Calculated properties

Compound & System & Functional & Remark & Standard deviation of the full EPR spectrum due to In, Ga and H hyperfine splittings [mT] & Standard deviation of the full EPR spectrum due to In, Ga and H hyperfine splittings excluding the largest-contributing nucleus [mT] & Fractional spin participation ratio in a supercell of approximately 170 atoms \\
\hline
amorphous InGaZnO4 & O vacancy (charge +1; the missing O was bonded to 2 In and 1 Ga; nearest metals In at 2.1 Å, In at 2.2 Å, Ga at 3.0 Å, In at 3.2 Å and Ga at 3.5 Å) & HSE06 on r²SCAN geometries & not checked against measurements; a learned potential made the glass; it may ionize in a larger cell; this form is never the stable one in HSE06 & 509.7 & 54.9 & 0.034 \\